{"compound": "α-cristobalite SiO₂(101) surface with 4.9 single silanol groups/nm²", "system": "reaction O-H* + La(iPrCp)3 → O-La(iPrCp)2* + iPrCpH (first ligand exchange), 1.63 nm² surface cell", "method": "RPBE//r2SCAN+rVV10", "remark": "r2SCAN+rVV10 missed its lab check on barriers; the path ends above the lowest product, and the step's own rise may be far lower", "overall ΔE‡ including the desorption step (greatest rise from any state to any that follows it) [eV]": 1.21}
{"compound": "sixfold-coordinated site on the α-AlF₃ (011̄2) surface", "system": "ligand transfer F* + SiBr4 → Br* + SiFBr3, which hands Br to a top Al atom (originally bonded to 6 F), surface unit cell of 1.92 nm²", "method": "r2SCAN+rVV10", "remark": "this method missed its lab check on barriers; a more strongly bound state lies off this path; the saddle may be that of another motion", "E_a,overall (largest rise from any state to a later one, incl. desorption) [eV]": 0.65}
{"compound": "hydroxylated α-Al2O3(0001), with 15.3 bridging OH per nm²", "system": "reaction OH* + H2O2 → OOH* + H2O (surface group's replacement), 1.37 nm² cell", "method": "HSE06-D3(BJ)//r2SCAN+rVV10", "remark": "not checked against measurements; a lower path may exist; the path ends above the lowest product, and the step's own rise may be far lower; the product isn't quite the equation's", "overall ΔE‡ including the desorption step (greatest rise from any state to any that follows it) [eV]": 3.08}
{"compound": "outward oxygen transport at the (101̄0)-oriented ruthenium surface", "system": "least tightly bound of 3 adsorbed O per cell (4.3 per nm²), returning to its most stable surface site from its most stable site up to 2.15 Å below, with the others kept on the surface", "method": "rev-vdW-DF2", "remark": "not checked against measurements; the saddle leads to a state with another adatom moved", "overall classical barrier height (ZPE excluded) [eV]": 0.02}